First-principles data

MnLiF4 (P2_1/c, #14) / PBE / density: 3.31 g/cm3 / signed distance to the hull of all other phases (positive above): -6 meV per atom / cohesive energy per atom: 4.32 eV atom⁻¹
Cr2CuO7 (P1, #1) / r2SCAN+U / density: 3.47 g/cm3 / signed distance to the hull of all other phases (positive above): 25 meV per atom
CoFe2S6 (P-1) / r2SCAN+rVV10 / density: 4.91 g/cm3 / cohesive energy per atom: 4.23 eV atom⁻¹ / DOS at the Fermi level: 0.174 per eV per atom
Rh2FeSc (P4/mmm, #123) / PBE / density: 8.38 g/cm3 / signed distance to the hull of all other phases (positive above): 70 meV per atom / cohesive energy per atom: 5.60 eV atom⁻¹ / DOS at the Fermi level: 0.52 per eV per atom
NbReCl6 (Fm-3m) / r²SCAN / density: 3.57 g/cm3 / signed distance to the hull of all other phases (positive above): 449 meV per atom / cohesive energy per atom: 3.56 eV atom⁻¹ / DOS at the Fermi level: 0.16 per eV per atom
PtNa2H4 (P4/mmm, #123) / r²SCAN / density: 4.64 g/cm3 / signed distance to the hull of all other phases (positive above): -28 meV per atom / cohesive energy per atom: 2.90 eV atom⁻¹
InBr (Fm-3m) / r²SCAN / density: 4.44 g/cm3 / cohesive energy per atom: 2.58 eV atom⁻¹; vs observed: InBr (orthorhombic, Cmcm): density 4.96 g/cm³ (298 K)
Ru2Cr2Sr4O11 (I4mm, #107) / r²SCAN / density: 5.82 g/cm3 / signed distance to the hull of all other phases (positive above): 85 meV per atom / cohesive energy per atom: 5.40 eV atom⁻¹
1T-ZrS2 / optB86b-vdW / density: 3.83 g/cm3 / signed distance to the hull of all other phases (positive above): -40 meV per atom; vs observed: density 3.82 g/cm³ (hexagonal, theoretical density)
PbMg2As2 (P-3m1, #164) / r2SCAN+rVV10 / density: 5.55 g/cm3 / signed distance to the hull of all other phases (positive above): 10 meV per atom / cohesive energy per atom: 3.12 eV atom⁻¹
Cu2O5Se (C2/c, #15) / r²SCAN / density: 5.14 g/cm3 / cohesive energy per atom: 3.71 eV atom⁻¹
HgBi2F8 (C2/m, #12) / PBEsol / density: 8.44 g/cm3
α-Sb2O3 / PBE / density: 5.00 g/cm3 / signed distance to the hull of all other phases (positive above): -82 meV per atom / cohesive energy per atom: 4.23 eV atom⁻¹; vs observed: density 5.5 g/cm³ (senarmontite, 298 K); Sb2O3 (phase not stated): cohesive energy 4.14 eV per atom (heats of formation)
Ba4NI4F (Pnnm, #58) / r2SCAN+rVV10 / density: 4.99 g/cm3 / signed distance to the hull of all other phases (positive above): 27 meV per atom / cohesive energy per atom: 4.19 eV atom⁻¹
V2MnHgO6 (I4_1/amd, #141) / r2SCAN+U / density: 3.45 g/cm3 / signed distance to the hull of all other phases (positive above): 86 meV per atom
KSmO2 (R-3m) / HSE06 / density: 5.37 g/cm3 / signed distance to the hull of all other phases (positive above): -119 meV per atom; vs observed: density 5.45 g/cm³ (α-NaFeO2 type, X-ray density)
GaNi2Mg (Fm-3m, #225) / r²SCAN / density: 7.01 g/cm3 / signed distance to the hull of all other phases (positive above): 41 meV per atom / cohesive energy per atom: 3.77 eV atom⁻¹ / DOS at the Fermi level: 0.56 per eV per atom
Ruddlesden–Popper Ti3La2Li2O10 / r2SCAN+U / density: 5.04 g/cm3 / signed distance to the hull of all other phases (positive above): 15 meV per atom
MnBr2 (P-3m1, #164) / r2SCAN+U+rVV10 / density: 4.42 g/cm3; vs observed: density 4.38 g/cm³ (given as specific gravity)
A15 IrTi3 / PBEsol / density: 9.17 g/cm3 / DOS at the Fermi level: 1.47 per eV per atom
ZrIr2 (Fd-3m) / r²SCAN / density: 15.69 g/cm3 / signed distance to the hull of all other phases (positive above): 114 meV per atom / cohesive energy per atom: 7.39 eV atom⁻¹ / DOS at the Fermi level: 0.88 per eV per atom
ReW3C3 (P6_3mc, #186) / r2SCAN+rVV10 / density: 16.63 g/cm3 / cohesive energy per atom: 8.16 eV atom⁻¹ / DOS at the Fermi level: 0.328 per eV per atom
Li7Si2 (P-3m1, #164) / PBE / density: 1.32 g/cm3 / cohesive energy per atom: 2.50 eV atom⁻¹ / DOS at the Fermi level: 0.24 per eV per atom; vs observed: Li7Si2 (Pbam): density 1.292 g/cm³
Sn2RhTlS6 (Cmcm, #63) / r2SCAN+rVV10 / density: 4.77 g/cm3 / signed distance to the hull of all other phases (positive above): -36 meV per atom / cohesive energy per atom: 3.95 eV atom⁻¹
Ca3GdSbTe3 (Pm-3m) / r²SCAN / density: 5.08 g/cm3 / signed distance to the hull of all other phases (positive above): 155 meV per atom / cohesive energy per atom: 4.08 eV atom⁻¹ / DOS at the Fermi level: 0.20 per eV per atom
Na5VO4F2 (P21) / r²SCAN / density: 2.58 g/cm3 / cohesive energy per atom: 4.44 eV atom⁻¹
CaLi3AsTe (Pmc2_1, #26) / r²SCAN / density: 3.44 g/cm3 / signed distance to the hull of all other phases (positive above): 42 meV per atom / cohesive energy per atom: 3.17 eV atom⁻¹
TlSn2SbO8 (Imm2) / r2SCAN+rVV10 / density: 7.67 g/cm3 / cohesive energy per atom: 4.50 eV atom⁻¹
Mn3RuH (Cmcm) / r²SCAN / density: 7.74 g/cm3 / signed distance to the hull of all other phases (positive above): 33 meV per atom / cohesive energy per atom: 3.75 eV atom⁻¹ / DOS at the Fermi level: 0.47 per eV per atom
PdCaH2 (Pmma, #51) / r²SCAN / density: 5.09 g/cm3 / signed distance to the hull of all other phases (positive above): 21 meV per atom / cohesive energy per atom: 3.31 eV atom⁻¹ / DOS at the Fermi level: 0.20 per eV per atom
YbCaTe2 (Pnma, #62) / PBE / density: 6.01 g/cm3 / signed distance to the hull of all other phases (positive above): 21 meV per atom / cohesive energy per atom: 3.68 eV atom⁻¹ / DOS at the Fermi level: 0.23 per eV per atom
Ti3FeRbO8 (Amm2, #38) / r²SCAN / density: 3.67 g/cm3 / signed distance to the hull of all other phases (positive above): 28 meV per atom / cohesive energy per atom: 6.11 eV atom⁻¹